DFT results

Si(100)-(2×1), with one F on each dimer atom, etch step (*Si)2(*SiF)CF → the surface without it + CF2(g) (CF2 leaving, with its neighbour's F; C in place of the reacting Si atom), 1.18 nm² cell by HSE06-D3(BJ)//r²SCAN+rVV10 (remark: r2SCAN+rVV10 missed its lab check on barriers; for the first to leave a perfect terrace; the products lie above the transition state; the saddle covers only part of the step) → activation barrier 4.59 eV, overall barrier (largest rise from any state to a later one, desorption included) 6.28 eV